First-principles data

| Compound | Space group | System | Functional | Remark | Result |
|---|---|---|---|---|---|
| AuAg2SiSe4 | I-42m, #121 | antimony substitutional on silicon, 1 out of 4 | PET-OMat-S (machine-learned potential) | - | energy of substitution 0.9 eV |
| Ba3Ca3As4P2 | R32, #155 | - | MACE-MPA-0 (machine-learned potential) | - | formation enthalpy -1.0 eV per atom |
| CsTeSe3 | P21/c | (001) surface, 13.1 Å film | r2SCAN+D3(BJ) | - | IP 3.9 eV |
| In6P2As3Sb | Pmm2, #25 | - | PBEsol | - | bulk modulus 56 GPa |
| antiperovskite Sr3NSb | - | - | PBEsol | - | bulk modulus 50 GPa |
| intermetallic Pd4Ag5 | C2/m, #12 | copper substitutional on palladium (next to 8 Ag and 4 Pd), 1 out of 16 | BLYP | - | electronic DOS in a window of about ±0.4 eV centered on the Fermi energy 0.381 states/eV per atom |
| WVS4 | Cm | sheet, 1 layer | r2SCAN+D3(BJ) | - | mean NN distance 2.362 Å; out-of-plane distance between the outermost atoms 3.023 Å; lattice parameter along the a axis 3.174 Å; b 5.512 Å |
| intermetallic IrCoCuAl | - | (110)-oriented film, thickness ≈ 8 Å | LDA | - | net magnetic moment μ 0.3 Bohr magnetons per atom |
| Sb2SSeI2 | Pm, #6 | nanosheet, 3-layer | r2SCAN+D3(BJ) | - | electron effective mass 0.31 m₀ |
| TaNbMoP3 | Amm2 | (010) surface, 9.8 Å film | PET-MAD-S 1.6 (machine-learned potential) | doubtful: the cells may differ in a second way, such as a distortion that only some of them made, so their differences needn't come from the stated change | E_surf 2.4 J/m^2 |
| Cu2CdGeSeTe3 | Cm, #8 | (010) facet, 4.3 Å thin film | HSE06 | - | IP 5.8 eV |
| Mg2Rh | I4/mmm | (110) surface, 6.7 Å film | v2-sregTM | - | electronic DOS in a window of about ±0.2 eV centered on the Fermi energy 0.473 states/eV per atom |